We ran HSE06+D3(BJ) on Ta<sub>2</sub>AgF<sub>12</sub> (space group P-1) and found that its computed band gap is 0.00 eV.
We ran r²SCAN on Sc<sub>3</sub>BiSe<sub>6</sub> (space group P2<sub>1</sub>/m) and found that its computed band gap is 1.44 eV.
We ran HISS on N<sub>O</sub> (4-fold site) in LaSbO<sub>4</sub> (space group C2/c) (site fraction 1/16) (remark: doubtful) and found that its computed widest gap near the Fermi level is 3.614 eV.
We ran PBEsol on the (010) surface of MgHg<sub>2</sub>S<sub>3</sub> (space group Imm2) (thickness t = 18.4 Å) and found that its computed smallest direct gap is 0.895 eV.